First-principles data

DFT (r2SCAN) gives GaSe (I4/mcm) (+2.4% uniaxial strain along [110]) a strain-induced change in total energy of 1.612 meV atom⁻¹ and a uniaxial tensile stress (negative in compression) of 1.008 GPa.
hybrid DFT (HSE06) predicts that a 2D sheet of Bi₃GaSe₃Te₃ has a theoretical smallest direct gap of 1.381 eV.